Calculated properties

strontium iridium oxide Sr2IrO3 (space group Immm, no. 71), (100) facet, d_slab = 5.5 Å; DFT-HSE06; calculated electronic band gap 0.0 eV
potassium cadmium tin sulfide K2CdSnS4 (space group I-4, no. 82), (100) facet, d_slab = 18.1 Å; DFT (LDA); calculated electronic band gap 1.7 eV; vs experiment: bulk K2CdSnS4 (monoclinic): band gap = 2.2 eV
Rb3LuF6 (space group C2/m), (010) surface, 9.9 Å film; DFT-HSE06; calculated electronic band gap 7.1 eV
HfMoNbO8Ti (space group P2, no. 3); DFT-HSE06; calculated electronic band gap 1.2 eV
ilmenite FeTiO3 (space group R-3); DFT-HSE06; calculated electronic band gap 1.9 eV
AsBiNa6 (space group P-6m2, no. 187), (11-20) facet, d_slab = 13.1 Å; DFT-HSE06; calculated electronic band gap 0.4 eV
cesium gallium bismuth hydride CsGaBiH (space group P3m1, no. 156); HISS+SOC (remark: doubtful: the gap is so narrow that the bands may be crossed or inverted); calculated electronic band gap 0.1 eV
MgIrGe (space group P4/nmm), (001) surface, 12.3 Å film; SCAN+rVV10; calculated electronic band gap 0.0 eV
Cr2WMoN4 (space group P-6m2); DFT-HSE06; calculated electronic band gap 0.0 eV
tin platinum oxide SnPtO4 (space group C2/m, no. 12); DFT (LDA); calculated electronic band gap 2.0 eV
intermetallic Ca2CdAg (space group P4/mmm, no. 123); MS-B86bl; calculated electronic band gap 0.0 eV
HfZr2N (space group Immm), (010) surface, 10.9 Å film; DFT-HSE06; calculated electronic band gap 0.0 eV
intermetallic AlNb2W5 (space group Pm, no. 6); DFT-HSE06; calculated electronic band gap 0.0 eV
Ag2SbS3 (space group Imm2), (100) surface, 9.2 Å film; PBEsol+D3(BJ); calculated electronic band gap 0.9 eV
BaGeLi2O4 (space group I-42m, no. 121), (100) facet, d_slab = 8.1 Å; r2SCAN+D3(BJ)-ATM; calculated electronic band gap 3.4 eV
intermetallic MnFe2Co8Ni (space group Cmm2, no. 35); HSE12; calculated electronic band gap 0.0 eV